HSE06 ΔSCF on r2SCAN+rVV10 geometries predicts that an N atom (in C4H13N2Si; bonded to 2 C and Si) of the adsorbed product of the step O-H* + SiH(NMe2)3 → O-SiH(NMe2)2* + HNMe2 on α-cristobalite SiO2(101) with 4.9 single silanols per nm² (coverage 0.61 per nm²) (remark: not checked against measurements; the product may have lower forms) has a ΔEB(N 1s) relative to gas-phase 3DMAS (N bound to 2 C and Si) of 0.50 eV.